V2MoFe (space group P4/mmm) | r2SCAN+rVV10 | DOS within ~0.4 eV of E_F 0.701 states/eV per atom
Ti2W5 (space group R-3m), Ta substituting for W (next to 6 Ti and 8 W), 5% Ta | HSE06 | DOS within ~0.4 eV of E_F 0.698 states/eV per atom